Computed values

HfSn2GeO8 [Cmmm] / GGA-PBEsol (remark: without LO-TO splitting) / highest zone-center phonon frequency: 778 cm⁻¹
TiTaNbMo6 [P312], +1.5% biaxial strain in the (0001) plane / MACE-MPA-0 (machine-learned potential) / volume: 16.4 Å³ per atom
TaNbN2 [P-3m1], +0.75% biaxial strain in the (11-20) plane / GGA-PBEsol / calculated band gap: 0.00 eV
hexagonal CoNi₅ [P6̄2m, #189], ε_biax = -1% in the (0001) plane / r²SCAN / net magnetic moment: 0.89 μB per atom
triclinic Al₅Co₂Ir₂Ni [P1̄, #2], P1̄ atomic arrangement / HSE (remark: doubtful: a missing or small moment may come from starting with too little spin, or none) / density of states within about 0.4 eV of the Fermi level: 0.270 states/eV per atom
MnPdO4 [P21/c] / GGA-PBEsol / formation energy: -1.11 eV per atom
rhombohedral Cd₄Se₄SnTe [R3m, #160], ε_biax = +0.8% in the (0001) plane / GGA-PBEsol / density of states within about 0.2 eV of the Fermi level: 0.138 states/eV per atom / energy relative to the unstrained cell: 0.859 meV/atom / mean in-plane stress, positive in tension: 0.796 GPa
monoclinic Bi₃S₃Sb [P2₁/m, #11] / HSE / calculated band gap: 1.06 eV
cubic SSiSr₃ [Pm3̄m, #221] / r²SCAN / volume: 34.7 Å³ per atom
Nb2Mo5 [C2/m] / HSE / density of states within about 0.2 eV of the Fermi level: 0.418 states/eV per atom
monoclinic Au₄Mo [C2/m, #12], ε_biax = +1% in the (010) plane / EAM (force field) / volume: 17.2 Å³ per atom
triclinic Cd₂Pb₂Se₅Sn [P1̄, #2], P1̄-ordered, unlike-pair fraction 50% / GGA-PBEsol / energy relative to the C2/m order: -2.087 meV/atom
rhombohedral Ni₂Se₃ [R3̄, #148] / GGA-PBEsol / volume: 16.6 Å³ per atom
triclinic Ag₂BeGeSTe₃ [P1, #1] / r²SCAN / volume: 26.2 Å³ per atom
orthorhombic AgAu₃Pd₄Ti₄ [Imm2, #44] / GGA-PBEsol / density of states within about 0.4 eV of the Fermi level: 0.525 states/eV per atom
L12 Pt3Ag [Pm-3m], +1% uniaxial strain along [110], other dimensions held / r²SCAN (remark: doubtful) / density of states within about 0.2 eV of the Fermi level: 0.901 states/eV per atom